At the rev-vdW-DF2 level, the reaction Ru(cymene)(tmm)* → Ru(CH2C(CH)CH2)(cymene)* + H* on Ru(0001) precovered with 1.9 tmm per nm² (1.59 nm² cell, cymene: p-cymene, tmm: trimethylenemethane) (remark: this method missed its lab check on clean surfaces' barriers; the barrier may be too low, as DFT didn't follow the whole path; any barrier to entering the layer is left out) shows an apparent activation barrier, referenced to the gas-phase reactant of -0.61 eV.